Computed values

| Compound | Case | Theory | Remark | Transition level ε(−2/0) measured down from the CBM [eV] | Transition level ε(−2/0) measured from the VBM [eV] |
|---|---|---|---|---|---|
| O interstitial in amorphous InGaZnO$_4$ (cooling rate 270 K/ps) | at a site where it rests at charge 0 as a peroxide ion, with O bonded to In at 2.18 Å, In at 2.21 Å, and O bonded to In at 2.11 Å | HISS | a learned potential made the glass; not checked against measurements, and a related check on crystals missed; one site in one model | 1.16 | 2.41 |